| Formula | Symmetry | Theory | Remark | Mixing enthalpy with respect to Pm-3m FrCdCl3 and Pm-3m FrCdI3 [meV atom⁻¹] |
|---|---|---|---|---|
| FrCdI2Cl | P4/mmm | HSE06 hybrid DFT | doubtful: the cell and its end members may not have kept one structure | 20.54 |